Calculated properties

Formula & Symmetry & System & Functional & Result \\
\hline
monoclinic GeO6Si2 & C2, #5 & -1% uniaxial strain parallel to [001] & GGA-PBEsol & longest distance from Ge to its first shell of neighbours 1.744 Å; mean transverse strain 0.225 % \\
monoclinic GeSb7Zr4 & Pm, #6 & -0.8% (001) biaxial strain & r²SCAN & longest distance from Ge to its first shell of neighbours 3.061 Å; strain normal to the (001) plane 0.464 % \\
TiNbGe2 & Cmmm & - & r²SCAN & longest distance from Ge to its first shell of neighbours 3.069 Å \\
Ta10Ge5Si & Fmm2 & -1.2% biaxial strain in the (001) plane & GGA-PBEsol & longest distance from Ge to its first shell of neighbours 2.948 Å; strain normal to the (001) plane 0.931 % \\
SnSiGe2 & C2/m & +1% biaxial strain in the (001) plane & GGA-PBE & longest distance from Ge to its first shell of neighbours 2.694 Å; strain normal to the (001) plane -0.597 % \\
monoclinic GeN8Si3Sn2 & Pm, #6 & -2% (001) biaxial strain & GGA-PBEsol & longest distance from Ge to its first shell of neighbours 1.842 Å; strain normal to the (001) plane 1.528 % \\
orthorhombic CGe2Si3 & Imm2, #44 & +1% uniaxial strain parallel to [010] & GGA-PBE & longest distance from Ge to its first shell of neighbours 2.425 Å; mean transverse strain -0.212 % \\
monoclinic CoGePt3Si3 & Pm, #6 & -1% (010) biaxial strain & GGA-PBE & longest distance from Ge to its first shell of neighbours 2.772 Å; strain normal to the (010) plane 1.185 % \\
β-Br4Ge & - & +3% (001) biaxial strain & r²SCAN+D3(BJ) & longest distance from Ge to its first shell of neighbours 2.285 Å; strain normal to the (001) plane -1.576 % \\
Sn3PbGe4Si4 & Cm & +0.5% uniaxial strain along [010] & r²SCAN & longest distance from Ge to its first shell of neighbours 2.663 Å; mean transverse strain -0.103 % \\
Na2In2GeS6 & Cc & -1.6% uniaxial strain along [001] & GGA-PBEsol & longest distance from Ge to its first shell of neighbours 2.241 Å; mean transverse strain 0.413 % \\
monoclinic GeSi3Ti4 & P2/m, #10 & +1.2% (001) biaxial strain & GGA-PBEsol & longest distance from Ge to its first shell of neighbours 2.996 Å; strain normal to the (001) plane -1.057 % \\
monoclinic GeSi7Sn4 & Pm, #6 & -1% (001) biaxial strain & GGA-PBEsol & longest distance from Ge to its first shell of neighbours 2.634 Å; strain normal to the (001) plane 0.448 % \\
orthorhombic GeNi2Si & Pmc21, #26 & -1.2% (001) biaxial strain & GGA-PBEsol & longest distance from Ge to its first shell of neighbours 2.412 Å; strain normal to the (001) plane 1.477 % \\
orthorhombic scandium cobalt germanide (Sc3Co2Ge3) & Cmcm, #63 & +1% (001) biaxial strain & r²SCAN & longest distance from Ge to its first shell of neighbours 2.444 Å; strain normal to the (001) plane -0.771 % \\
Si5C4Ge & Cm & +2.4% biaxial strain in the (001) plane & GGA-PBEsol & longest distance from Ge to its first shell of neighbours 2.313 Å; strain normal to the (001) plane -1.447 % \\
orthorhombic barium zirconium germanide (BaZrGe2) & Pmn21, #31 & - & LDA & longest distance from Ge to its first shell of neighbours 3.221 Å \\
monoclinic Ge3N8Si3 & C2, #5 & -1.2% (010) biaxial strain & GGA-PBE & longest distance from Ge to its first shell of neighbours 1.874 Å; strain normal to the (010) plane 1.268 % \\
orthorhombic GeO8Pb2Si & Cmm2, #35 & +0.5% (010) biaxial strain & GGA-PBEsol & longest distance from Ge to its first shell of neighbours 1.995 Å; strain normal to the (010) plane -0.196 % \\
Ti2SiGe & C2/m & -1% biaxial strain in the (001) plane & GGA-PBEsol & longest distance from Ge to its first shell of neighbours 2.860 Å; strain normal to the (001) plane 0.887 % \\
monoclinic GeSi & Cm, #8 & -1.5% uniaxial strain parallel to [100] & GGA-PBEsol & longest distance from Ge to its first shell of neighbours 2.460 Å; mean transverse strain 0.333 % \\
monoclinic Ge3NbSi3Ta2 & C2, #5 & +1% uniaxial strain parallel to [100] & GGA-PBEsol & longest distance from Ge to its first shell of neighbours 2.865 Å; mean transverse strain -0.172 % \\
orthorhombic GeO2 & Pccn, #56 & +1.5% (001) biaxial strain & r²SCAN & longest distance from Ge to its first shell of neighbours 1.755 Å; strain normal to the (001) plane -2.055 % \\
monoclinic Ge5SSe2Te2 & Cm, #8 & -3% (001) biaxial strain & GGA-PBEsol & longest distance from Ge to its first shell of neighbours 3.074 Å; strain normal to the (001) plane 4.099 % \\